DFT results

Within DFT-r2SCAN, the (100) surface of Ca2Au2Al [C2/c] (19.7 Å film) is found to have a DOS within ~0.2 eV of E_F of 0.518 states/eV per atom.

Within DFT (LDA), the (110) surface of Sr-Ag-Zn compound Sr2AgZn [P4/mmm] (10.9 Å slab) is found to have a DOS within ~0.2 eV of E_F of 0.689 states/eV per atom.

The (100) surface of Mn-Fe compound Mn3Fe [I4/mmm] (8.7 Å slab) was studied in DFT-PBEsol (remark: doubtful), where its DOS within ~0.2 eV of E_F equals 1.238 states/eV per atom, its degree of spin polarisation around E_F equals -8.06 % and its maximum local spin moment equals 2.841 μ_B.

Within r²SCAN+SOC, the (010) surface of Pd-Au-Cu compound Pd3Au4Cu [C2/m] (4.0 Å slab) is found to have a DOS within ~0.2 eV of E_F of 0.635 states/eV per atom.

Within DFT-PBEsol, a (001)-oriented slab of nickel copper telluride (NiCuTe) (thickness ≈ 12 Å, indices referred to the ordered cell) is found to have a DOS within ~0.2 eV of E_F of 0.652 states/eV per atom.

The (0001) surface of Sc-Ir compound Sc4Ir3 [R-3m] (14.6 Å slab) was studied in r²SCAN+SOC, where its DOS within ~0.2 eV of E_F equals 0.562 states/eV per atom.

Within DFT-r2SCAN, the (10-10) surface of lithium ytterbium copper phosphide (LiYbCu2P2) [P-3m1] (13.6 Å slab) (remark: doubtful) is found to have a DOS within ~0.2 eV of E_F of 1.074 states/eV per atom.

A sheet of HfNb2Te6 [C2/m] (1 layer) was studied in r²SCAN+D3(BJ), where its DOS within ~0.2 eV of E_F equals 0.666 states/eV per atom.

Within BEEF-vdW, the (100) surface of niobium manganese silicide (Nb2MnSi2) [P4/mbm] (12.6 Å slab) (remark: not the ground state) is found to have a DOS within ~0.2 eV of E_F of 0.770 states/eV per atom, a degree of spin polarisation around E_F of 3.28 % and a maximum local spin moment of 3.335 μ_B.

Within r²SCAN+rVV10, the Hf-Mn compound Hf4Mn [I4/m] is found to have a DOS within ~0.2 eV of E_F of 0.841 states/eV per atom.

Within DFT-r2SCAN, the (100) surface of LaPdGeP [P4/nmm] (10.4 Å film) is found to have a DOS within ~0.2 eV of E_F of 0.568 states/eV per atom.

The (100) surface of La-Ni-Rh-Sn compound LaNiRhSn2 [P4/nmm] (4.4 Å slab) was studied in DFT-HSE06 (remark: doubtful), where its DOS within ~0.2 eV of E_F equals 0.702 states/eV per atom.

A (100)-oriented slab of yttrium nickel antimonide (YNi2Sb2) (~9 Å thick, indexed on the ordered crystal's axes, outermost Ni replaced by Cu) was studied in HSEsol, where its DOS within ~0.2 eV of E_F equals 0.396 states/eV per atom.

Within DFT-PBEsol, the Sr-Pt-Au-Al compound SrPtAuAl5 [Imm2] is found to have a DOS within ~0.2 eV of E_F of 0.257 states/eV per atom, a polycrystalline shear modulus in the Voigt-Reuss-Hill approximation of 51.52 GPa, a modulus of elasticity (Hill average) of 129.6 GPa, a Poisson's ratio (Voigt–Reuss–Hill average) of 0.258, a speed of sound (longitudinal, polycrystalline) of 4.849 km s⁻¹ and a v_t (polycrystal) of 2.771 km s⁻¹.

A (100)-oriented slab of Nb-Pt-Ni compound NbPt6Ni2 (~11 Å thick, indexed on the ordered crystal's axes, outermost Pt replaced by Au) was studied in MS-B86bl, where its DOS within ~0.2 eV of E_F equals 0.828 states/eV per atom.

The (10-10) surface of Co-Sn compound CoSn [P63/mmc] (10.0 Å slab) was studied in DFT-r2SCAN, where its DOS within ~0.2 eV of E_F equals 0.985 states/eV per atom.